First-principles data

the reaction OH* → H* + O* on Al/Rh-terminated RhAl(110) precovered with 5.9 Al(CH3) per nm² (slab cell with a surface area of 1.01 nm²) was studied in rev-vdW-DF2 (remark: this method missed its lab check on clean surfaces' barriers; an adsorbed state may be short-lived; the layer rearranges into a higher form than its reference, and a lower one may exist; only an estimate, as no saddle converged), where its E_TS − E(separately adsorbed products) equals 0.35 eV.
The (Hᵢ + O_As) complex in cubic aluminium arsenide (charge +2, Cs symmetry, local vibrational mode: the 5th highest of 7) was studied in r2SCAN, where its harmonic frequency shift on replacing the defect's hydrogen with deuterium equals -9.3 cm⁻¹, its ratio of harmonic wavenumbers before and after replacing the H atom in the defect with deuterium equals 1.022 and its harmonic ¹⁶O → ¹⁸O isotope shift for the defect O atom equals -6.0 cm⁻¹.
Within transition-state theory on r2SCAN+rVV10, the reaction Si-O + H2S → Si-SH + H-O of one molecule with one Si-O bond in a-HfSiO₄ (single typical site, bond length 1.66 Å, target Si coordination: 4 O, leaving O coordination: 1 Si and 2 Hf, angles to the bond at O: 100°, 101°) (remark: not checked against measurements; a learned potential made the glass; the search is unsure in glasses with a metal; leaves out any barrier to the bond's final parting; a higher saddle may lie on the way; no tunnelling or back reaction) is found to have a log10 of the first-order rate constant in s⁻¹ at 400 °C for a molecule adjacent to the bond of -1.9, a decadic logarithm of the rate in s⁻¹, normalised per bond, with the dissolved molecules in equilibrium with 1 bar of gas at 400 °C of -10.7, a log10 of the first-order rate constant in s⁻¹ at 900 °C for a molecule adjacent to the bond of 4.2 and a decadic logarithm of the rate in s⁻¹, normalised per bond, with the dissolved molecules in equilibrium with 1 bar of gas at 900 °C of -3.9.
An O atom (bonded to 2 Ga and 1 Zn at 1.84 to 1.97 Å) in amorphous mixed oxide of indium, gallium and zinc in the atomic proportions 2:1:3 (defect-free quenched configuration #4) was studied in LAK on r2SCAN geometries (remark: such values missed their lab check; a learned potential made the glass), where its ¹⁷O QCC (C_Q) equals 4.42 MHz.
The band of the bend of H bonded to two Si (one mode per cell) at the reacting site after the step SiH2CH3* → SiH* + CH4(g) (at two bonded surface atoms (Si-SiH2CH3 and Si-H)) on otherwise H-covered Si(110) (1.3 nm² cell) was studied in rev-vdW-DF2 (remark: not checked against measurements; the product may have lower forms), where its infrared intensity I_⊥ (per cell, field perpendicular to the surface plane) equals 1.5 km/mol.
NO adsorbed on Si0.5Ge0.5(100), with OH on each dimer's Si and H on its Ge, on alternate sides of the row (coverage 0.82 per nm², intact) was studied in HSE06-D3//r2SCAN+rVV10 (remark: not checked against measurements; one random arrangement of the alloy; at best metastable, as a reacted form is lower in r2SCAN+rVV10), where its adsorption energy (negative if bound) equals -0.11 eV.
Within r2SCAN, an Ag_Zn center in ZnInGaO₄ (IGZO) (R3m) (ordered model, q = +1) is found to have an off-center displacement of Ag of 0.15 Å.
A C atom (in C8H25HfN4; bonded to 3 H and N; C-N 1.45 Å; one of 6 alike) of reacted Hf(NMe2)4 (turned into C8H25HfN4 (with H from the slab, on Hf and O)) on HfO₂(001) (monoclinic, hydroxylated, bridging OH at 7.6 nm⁻²) (coverage 0.95 × 10¹⁴ cm⁻²) was studied in HSE06 ΔSCF on r2SCAN+rVV10 geometries (remark: not checked against measurements; other products may be lower), where its carbon 1s core-electron binding-energy shift relative to C bonded to 3 H and N in gaseous Hf(NMe2)4, averaged over 8 such atoms equals 0.14 eV.
C on O's site next to Ga on In's site in bixbyite In2O3 (Ia-3) (charge +2, C1 symmetry, local vibrational mode: the highest of 3 found about its light atoms, an asymmetric O-C-O stretch) was studied in HSE06 at r2SCAN's lattice (remark: its lab check passed, but had no case like this), where its harmonic frequency equals 1490 cm⁻¹.
Within PBEsol ΔSCF on r2SCAN+rVV10 geometries, an N atom (in C10H24N3O3W; bonded to C and W; one of 2 alike) of the adsorbed product of the step O-W(NtBu)2(NMe2)* + O3 → O-W(NtBu)2(NMeCH2-OOOH)* (earlier: W(NtBu)2(NMe2)2 binds at O-H and loses NMe2 as HNMe2) on hydroxylated α-cristobalite SiO₂(101) (single silanols, 4.9 OH/nm²) (coverage 0.61 × 10¹⁴ cm⁻²) (remark: not checked against measurements; the product may have lower forms) is found to have a core-level N 1s binding-energy shift (relative to N bonded to C and W in gaseous W(NtBu)2(NMe2)2) of 0.74 eV.
A Ga atom (with a share of the trapped electrons; neighbours O at 1.90, 1.92 and 1.98 Å; nearest metal Ga at 2.54 Å; 2.54 Å from the defect) at interstitial H (charge -1; as a hydroxyl; nearest metals Ga at 2.4 Å, Ga at 2.5 Å, Ga at 2.5 Å, Ga at 2.7 Å and Ga at 2.8 Å) in amorphous oxide of In and Ga in the atomic ratio 1:5 was studied in r2SCAN (remark: not checked against measurements; a learned potential made the glass; metals trap two of the electrons, and in HSE06 such forms are almost never as stable as charge +1; without the cell's charged background, about 0.2 eV higher per unit of positive charge; with the core hole its sign may differ), where its initial-state Ga 1s core-level binding energy shift relative to the Ga average in the defect-free film equals 0.11 eV and its Ga 1s binding energy shift in the initial-state approximation, relative to the same atom without the defect equals 0.60 eV.
O-deficient orthorhombic Pca2_1 ZrO₂ with uncompensated vacancies on 3.12% of the O sites ((111) film, 0% biaxial strain, Zr₃₂O₆₂ supercell, uniform switching with polar and spacer layers exchanging roles) was studied in LDA (remark: not checked against measurements), where its energy of the polarization-reversed state with respect to the starting state, for a fixed dopant arrangement equals 11.5 meV per formula unit and its spontaneous polarisation along c, taken as half the switched charge equals 58.2 μC/cm2.
Within r2SCAN, cleavage through a sheet of Cr on Rh sites in the (111) plane of Rh (elemental rhodium) (Fm-3m) (1 Cr per 4 primitive in-plane unit cells (planar density 4.0 × 10¹⁴ cm⁻²), electrically neutral cell, fracture plane between layers initially 2.19 Å apart) (remark: not checked against measurements; r2SCAN probably overstates the clean faces' magnetism) is found to have a relaxed W_sep (total for the two surfaces) of 4.59 J/m^2.
Within r2SCAN with semicore states, a Zn atom (bonded to 4 O at 1.90 to 2.13 Å) in amorphous In-Ga-Zn oxide (In:Ga:Zn = 1:1:2) (defect-free, quenched sample 8) (remark: such values missed their lab check; a learned potential made the glass) is found to have a ⁶⁷Zn quadrupolar coupling constant C_Q of 30.4 MHz.
Within rev-vdW-DF2, the reaction CH3NH* → CH3N* + H* on Pt(111) (remark: not checked against measurements) is found to have a reaction energy relative to isolated adsorbed species, without coadsorbate interactions of -0.30 eV.
Within ωB97X-D3(BJ), the gas-phase reaction Ru(C2H5)Cp(CO)2 + SiF(OH)(OSiH3)2 → Ru(OSiF(OSiH3)2)Cp(CO)2 + C2H6 (second reactant: a molecular model of a silanol beside a fluoride; surface modeled: silica) is found to have a Ru-O distance (new bond, first product) of 2.06 Å, a Ru–O Mayer bond order in the first product (new bond) of 0.60, a Ru Hirshfeld charge (first product) of 0.41 e, a r(H–C) for the bond formed in the second product of 1.10 Å and a H–C Mayer bond order in the second product (new bond) of 0.98.
Within r2SCAN ΔSCF on r2SCAN+rVV10 geometries, an O atom (in CH3AlClO3; bonded to O and C; accepting an H bond from O) of the adsorbed product of the step O-AlMeCl* + O3 → O-AlCl(CH2-OOOH)* (earlier: AlMe2Cl monomer binds at O-H and loses Me as CH4) on hydroxylated α-Al2O3(0001), with 15.3 bridging OH per nm² (coverage 0.73 per nm²) (remark: not checked against measurements; the product may have lower forms) is found to have an O 1s core-level shift (CLS) from O bonded to O in the free O₃ molecule of -4.20 eV, an O 1s initial-state shift vs O bound to O in gaseous O₃ of -2.34 eV and a final-state contribution to the O 1s core-level shift relative to O bonded to O in gas-phase O₃ of -1.86 eV.
The (Fᵢ + Be_Ga) complex in wurtzite gallium mononitride (minimum-energy configuration at every charge state) was studied in DD-r2SCAN (remark: the pair may not be bound; not checked against measurements), where its (-2/-1) CTL above the VBM equals 2.49 eV, its pressure coefficient of ε(-1/-2) − E_V equals 8 meV/GPa and its pressure coefficient of the energy separation from the (-1/-2) level up to the CBM equals 30 meV/GPa.
A gain peak (mostly the C-H stretch of CH bonded to two C and Ru) in the infrared difference spectrum (after less before, reacting groups only, field normal to the surface, 20 cm-1 line width) of the step Ru(EtCp)2 → C14H17Ru* + H* (Ru(EtCp)2 dissociates at a C-H bond of an ethyl's CH3) on adsorbate-free Ir(111) (1.0 nm² per periodic cell) was studied in r2SCAN+rVV10 (remark: such values missed their lab check in r2SCAN+rVV10; the product may have lower forms), where its harmonic vibrational frequency equals 3228 cm⁻¹.
Within r2SCAN + T-matrix and Boltzmann transport, a Tiᵢ center in c-boron monophosphide (+1 charge state with 3 unpaired e⁻, excluding scattering by free carriers) (remark: this method missed its lab check on dopants that give free carriers; leaves out scattering by the defect's spin or reorientation) is found to have a κ_ph (T = 300 K, n_def = 1 × 10¹⁷ cm⁻³) of 471 W/m-K, a κ_L at 300 K with 1 × 10¹⁸ defects/cm³ of 459 W/m-K, a k_L (300 K, defect conc. 1e19 cm⁻³) of 374 W/m-K, a k_ph (300 K, defect conc. 1e20 cm⁻³) of 183 W/m-K and a phononic thermal conductivity at 300 K with 1 × 10²¹ defects per cubic centimetre of 63.8 W/m-K.
Within HSE06, the (Y_Zr + Sc_Zr) complex in monoclinic zirconium(IV) oxide (P2₁/c) (charge -1, spin 1/2, about C1 symmetry, nucleus: Zr with 7 O at 2.06 to 2.29 Å, 4.88 Å from the atom with the most spin) (remark: this charge is never the stable one; the isotropic part is numerically unsure by about 3 MHz; the isotropic part lacks core polarization) is found to have an A(⁹¹Zr) principal value (smallest in magnitude) of -0.44 MHz, a ⁹¹Zr hyperfine interaction tensor eigenvalue of second-largest magnitude of -0.47 MHz and a ⁹¹Zr hyperfine interaction tensor eigenvalue of greatest magnitude of -1.82 MHz.
A Rh_Mg center in periclase (magnesium monoxide) (charge -1, spin 1, about Oh symmetry, nucleus: O with 5 Mg at 1.97 to 2.09 Å and 1 Rh at 2.28 Å, 2.28 Å from the atom with the most spin, mean of 6 alike) was studied in r2SCAN on HSE06 geometries, where its C_Q(¹⁷O) equals -0.93 MHz and its local spin population from Voronoi analysis equals 0.061 electrons.
Within RPBE on r2SCAN geometries, an In_Ti center in TiSi₂ (titanium disilicide) (Cmcm) (chemical potentials bounded by the elemental phases or spontaneous vacancy formation, competing compounds not considered) (remark: not checked against measurements) is found to have a solution energy of In under Ti-rich conditions, relative to bulk In of 5.33 eV and a solution energy of In under Si-rich conditions, relative to bulk In of 3.96 eV.
Within RPBE ΔSCF on r2SCAN+rVV10 geometries, a surface Ru atom (bonded to 9 Ru, and to N of the adsorbate; 0.2 Å above the adsorbate-free surface's top heavy atom) beside intact adsorbed Hf(NEt2)4 on adsorbate-free Ru(0001) (coverage 0.63 × 10¹⁴ cm⁻²) (remark: its lab check passed, but had no case like this) is found to have a Ru 3d5/2 binding energy (referenced to the Fermi level, calibrated to one measured line) of 279.77 eV and a XPS chemical shift of Ru 3d5/2 from the substrate component of -0.23 eV.
Within r2SCAN, C_i point defect near the interface of a-SiO₂ on a-InGaZnO₄ (1.4 Å inward from interface 2 in amorphous InGaZnO₄, bonded to 1 Ga + 2 O at q = +2 and to 2 O + 1 Zn at q = 0) (remark: one site in one model; a metastable level in HSE06; the glass itself may hold the carrier; includes a wider rearrangement of the stack; the defect moves or rebonds away from this site; not converged with the cell's size; the same calculation in HSE06 missed its lab check) is found to have an E_t − E_v (+1/0), a-InGaZnO₄ of 0.52 eV.
Within r2SCAN, interstitial O at the C core of the 90° Shockley partial in SiC (F-43m) (Burgers vector 1/6⟨112⟩, line along ⟨110⟩, glide plane (111), core structure: glide set, with the double-period reconstruction, one defect per 12.3 Å of line) (remark: this method missed its lab check in Si; the core shifts or is rebuilt, so it depends on the defects' spacing) is found to have a defect–dislocation interaction energy, attraction counted as positive, Fermi energy 0.52 eV above the valence band edge of 5.16 eV and a defect–dislocation interaction energy, attraction counted as positive, Fermi energy 1.72 eV above the valence band edge of 3.37 eV.
A Zn atom (bonded to 3 O and 1 H; to 4 O without the defect; 1.85 Å from the defect) at an O vacancy holding one H (charge +1; as H on metal; the missing O was bonded to 4 Zn; nearest metals Zn at 1.6 Å, Zn at 2.0 Å, Zn at 2.1 Å, Zn at 2.9 Å and Zn at 3.5 Å) in amorphous oxide of Ga and Zn in the atomic ratio 1:5 was studied in LAK on r2SCAN geometries (remark: such values missed their lab check; a learned potential made the glass), where its ⁶⁷Zn quadrupolar coupling constant C_Q equals 17.7 MHz.
An Ir_Al center in wurtzite aluminium nitride (charge -2, spin 1, about C3v symmetry, nucleus: N with 4 Al at 1.87 to 1.92 Å, 3.44 Å from the atom with the most spin, mean of 6 alike) was studied in r2SCAN on HSE06 geometries (remark: in a test radical the isotropic part was over 25% off the all-electron value), where its a_iso(¹⁴N) equals 1.12 MHz and its ¹⁴N dipolar HFCC A_dip (A∥ = A_iso + 2A_dip) equals 0.31 MHz.
Dissolved Cd in VN (vanadium(III) nitride) (P-6m2) (chemical potentials bounded by the elemental phases or spontaneous vacancy formation, competing compounds not considered) was studied in optB86b-vdW on r2SCAN geometries (remark: the same calculation in r2SCAN missed its lab check; a structure wasn't relaxed in its final electronic state; this route is in doubt), where its equilibrium activation energy Q for diffusion via V vacancies in the V-rich limit, measured from its lowest-energy site equals 6.75 eV, its activation energy for N-vacancy-mediated diffusion at equilibrium under V-rich conditions, referenced to the most stable site equals 6.67 eV, its activation energy for V-vacancy-mediated diffusion at equilibrium under N-rich conditions, referenced to the most stable site equals 4.01 eV and its N-rich equilibrium activation enthalpy of diffusion via V_N, with its most stable site as the zero of energy equals 14.87 eV.
one H atom on free-standing monolayer 1H-WSe2 with one Se vacancy in the upper face (at the transition state for passing through) was studied in RPBE-D3(0) on r2SCAN+rVV10 geometries (remark: the highest hop lies on one face, not in the crossing), where its total magnetic moment μ_tot (spin contribution) equals 1 μ_B.
The reaction HCl(g) → Cl* + H* (dissociative adsorption) at two atoms of one trimer (bare As and bare As) on (111)B-oriented GaAs with a clean 2×2 surface (in-plane supercell area 1.66 nm²) was studied in HSE06-D3(BJ)//r2SCAN+rVV10 (remark: r2SCAN+rVV10 missed its lab check on barriers; a lower path may exist), where its activation energy with respect to the adsorbed reactant equals 1.48 eV, its apparent activation energy (TS relative to the separated reactants) equals 1.08 eV and its ΔE‡_rev equals 0.07 eV.
Within LC-ωPBE-D3(BJ)/SMD//B3LYP-D4 with no outer waters, the aqueous equilibrium [Bi(C2O4)(H2O)6]⁺ + C2O4²⁻ ⇌ [Bi(C2O4)2(H2O)3]⁻ + 3 H2O (ligand, in any protonation state: oxalate) (remark: the same calculation in ωB97M-V/SMD missed its lab check; the method's mean absolute error on like measurements is 10.4 log units) is found to have a decadic logarithm of the complexation constant at 25 °C of 16.6.